Calculated properties

Compound  Symmetry  Case  Method  Remark  Result
β-Si3N4  -  carbon substitutional on silicon, net magnetization 1 μB (q = -1), 0 μB (q = -2)  DD-r2SCAN + one-dimensional multiphonon theory with HSE06 coupling  one charge is never the lowest (negative U); such values missed their lab check badly, and real capture can be far faster  σn(T = 300 K) for direct multiphonon capture of an electron at a defect of charge -1 6.7e-17 cm²
initially unpassivated GaAs(110) with fluorine adsorbed to an areal density of 3.0 atoms/nm²  -  1.35 nm² surface cell  r2SCAN+rVV10  a rebuilt layer, which a real surface needn't reach; from a provisional projection  bond-averaged F-Ga ICOHP for added F atoms with Ga coordination number 1 -6.82 eV; mean ICOBI per F–Ga bond, added F with 1 Ga neighbours 0.69
a-InGaZnO4 at a low density of 5.24 g/cm³  -  Ga atom (neighbours O at 1.81, 1.81, 1.86 and 1.88 Å; nearest metal Zn at 2.79 Å; 2.4 Å from the defect) at interstitial H (charge +1; as a hydroxyl; nearest metals Ga at 2.4 Å, In at 2.6 Å, Zn at 2.7 Å, Ga at 2.9 Å and Zn at 3.4 Å)  DFT-r2SCAN  not checked against measurements; a learned potential made the glass; without the cell's charged background, about 0.2 eV higher per unit of positive charge; with the core hole its sign may differ  initial-state Ga 1s core-level shift (CLS) from the mean Ga binding energy in the defect-free film 0.41 eV; change in the atom's initial-state Ga 1s binding energy on introducing the defect 0.66 eV
CF on Si(100)-(2×1) bearing an OH–H pair on every dimer in the same-side (non-alternating) arrangement along the row  -  molecular adsorption, coverage 0.85 nm⁻²  r2SCAN+rVV10  the surface is metastable, as it has a lower form; at best metastable, as a reacted form is lower in r2SCAN+rVV10  E_def,surf 1.32 eV; E_def(adsorbate) 0.11 eV; interaction energy of the deformed adsorbate and surface -2.55 eV; nonlocal dispersion contribution to the adsorption energy -0.17 eV; change in vibrational zero-point energy (ZPE) due to adsorption 0.07 eV; largest harmonic wavenumber of the adsorbed species 1022 cm^-1
amorphous In-Ga oxide (In:Ga = 2:1)  -  O atom (bonded to 3 In and 1 Ga at 1.85 to 2.32 Å), defect-free, quenched sample 5  DFT-r2SCAN  such values missed their lab check; a learned potential made the glass  ¹⁷O QCC (C_Q) -3.13 MHz; electric field gradient asymmetry parameter 0.47
indium zinc oxide (amorphous, 2 In per 1 Zn)  -  In atom (bonded to 6 O; 3.86 Å from the defect) at interstitial H (charge -1; as a hydroxyl; nearest metals Zn at 2.5 Å, Zn at 2.6 Å, In at 2.7 Å, In at 2.8 Å and In at 2.9 Å)  DFT-r2SCAN  not checked against measurements; a learned potential made the glass; metals trap two of the electrons, and in HSE06 such forms are almost never as stable as charge +1; includes a lasting rearrangement of the glass; without the cell's charged background, about 0.2 eV higher per unit of positive charge; with the core hole its sign may differ  initial-state In 1s core-level shift (CLS) from the mean In binding energy in the defect-free film -0.23 eV; change in the atom's initial-state In 1s binding energy on introducing the defect 0.01 eV
Si(OEt)4 adsorbed on aminated monoclinic HfO2(001), with 3.8 bridging NH2 and 3.8 bridging OH per nm²  -  molecular adsorption, coverage 0.95 nm⁻²  rev-vdW-DF2//r2SCAN+rVV10  not checked against measurements; the surface is metastable, as it has a lower form  ΔE_ads (negative means binding) -1.06 eV
AlN  -  ruthenium substitutional on aluminum, charge state -2, 3 unpaired electrons, free-carrier scattering neglected, defect concentration 1 × 10²⁰ cm⁻³, directionally averaged  r2SCAN + T-matrix and Boltzmann transport  this method missed its lab check on dopants that give free carriers; leaves out scattering by the defect's spin or reorientation  LTC at 300 K with the defect modelled solely by its mass difference ΔM 153 W m⁻¹ K⁻¹
amorphous gallium tin oxide (Ga:Sn = 1:1 in atomic ratio) with interstitial hydrogen  -  mean across sites  HSE06 (relaxed in HSE06)  a learned potential made the glass; not checked against measurements; leaves out levels buried in the valence band, so may be too shallow; some of its traps are shallow in r2SCAN, and may ionise in a larger cell  filled Kohn–Sham defect state relative to the conduction-band bottom, charge -1, hydroxyl neighbouring two trapped electrons -1.07 eV
indium gallium oxide (amorphous, 1 In per 2 Ga)  -  H atom (neighbours Ga at 1.75 Å (which has 4 O), In at 1.98 Å (5 O); nearest O at 2.52 and 2.54 Å) at an O vacancy holding two H (charge +2; as one H on metal and a hydroxyl; the missing O was bonded to 1 In and 2 Ga; nearest metals Ga at 1.9 Å, In at 2.2 Å, Ga at 2.5 Å, Ga at 2.8 Å and Ga at 3.6 Å)  LAK on r2SCAN geometries  such values missed their lab check, which had only other elements; a learned potential made the glass  nuclear quadrupole coupling constant C_Q of ²H 0.053 MHz; electric field gradient asymmetry parameter 0.26
bixbyite In2O3  Ia-3  N on O's site next to Zn on In's site, charge -1, spin 1/2, on the In site with 6 O at a mean 2.19 Å, about C1 symmetry, nucleus: In with 1 N at 2.11 Å and 5 O at 2.20 to 2.23 Å, 2.11 Å from the atom with the most spin  r2SCAN on HSE06 geometries  -  quadrupolar coupling constant CQ of ¹¹⁵In -208 MHz; local spin population from Voronoi analysis -0.008 electrons
gaseous SnCl3F  -  -  ωB97X-D3(BJ)  -  molecular dipole moment 1.12 D
Nb4N3  I4/mmm, no. 139  Cl at a vacancy trap on the Nb sublattice, lowest in energy of the symmetry-distinct Nb sites  r2SCAN+rVV10 on rescaled r2SCAN geometries  not checked against measurements  base-10 logarithm of the number of vacancies per host atom needed to bind half of the chlorine atoms at 100 °C -39.4; base-10 logarithm of the number of vacancies per host atom needed to bind half of the chlorine atoms at 400 °C -22.3; base-10 logarithm of the number of vacancies per host atom needed to bind half of the chlorine atoms at 800 °C -14.3
Al2O3/4H-SiC(0001) stack  -  O atom (bonded to 3 Al at 1.78 to 2.08 Å; 1.9 Å from the defect's centre; 2.5 Å into the amorphous Al2O3 from the interface at the C face (000-1) of 4H-SiC) at an O vacancy (charge +2; 2.1 Å into the amorphous Al2O3 from the interface at the C face (000-1) of 4H-SiC) in a stack  r2SCAN ΔSCF on HSE06 geometries  atoms' shifts narrowly missed their lab check; one small model of the interface; includes a wider rearrangement of the stack  O 1s BE shift vs. the same atom without the defect 0.95 eV
O vacancy near the (11-20)-oriented 4H-SiC/SiO2 interface  -  1.2 Å into the amorphous SiO2 from interface 1, total charge 0, reaction: Si-Si + H2 → Si-H + H-Si  r2SCAN+rVV10  one path at one site in one model; not checked against measurements  EIS relative to neutral site + H2(g) -0.10 eV; relative energy of the transition state (zero: separated neutral site and H2 gas molecule) 1.44 eV; final-state energy relative to the isolated neutral site and gas-phase H2 -0.78 eV
MoSi2  I4/mmm, no. 139  Si excess of 0.2 at.%  r2SCAN + dilute-defect thermodynamics  this method missed its lab check on diffusion in compounds; uses lower magnetic states in which it wasn't relaxed; may not be converged with the cell's size  effective activation energy for diffusion in the basal plane via the Mo antisite-vacancy pair at 300 °C (formation + migration) 11.76 eV